[DFT (LDA)] monoclinic P21/c HfO₂ with 3.12% cation-site Mg doping and 1.56% of O sites vacant for charge compensation, epitaxially strained to the (111) plane of the polar phase at 0% biaxial strain, in its own lowest-energy orientation, single Hf₃₁MgO₆₃ SQS (remark: not checked against measurements; the monoclinic phase is strongly distorted): ⟨ε^S⟩, static relative permittivity = 23.5, clamped static ε⊥, with the long axis at approx. 55° and the twofold axis at approx. 55° to the film normal and the normal within its acute angle = 19.9, mean electronic dielectric constant = 4.89, smallest principal static relative permittivity, strain-clamped = 15.5, middle principal static relative permittivity at fixed strain = 21.3, highest principal static relative permittivity at constant strain = 33.6
[DFT-HSE06] dual cation-doped m-ZrO₂ (P21/c) with La on 6.25% and Ti on 3.12% of cation sites and charge-compensating vacancies on 1.56% of O sites, σ = 0, single SQS configuration, Zr₂₉La₂TiO₆₃: ⟨ε^S⟩, static relative permittivity = 20.6, smallest principal static relative permittivity, strain-clamped = 17.9, middle principal static relative permittivity at fixed strain = 21.0, highest principal static relative permittivity at constant strain = 22.8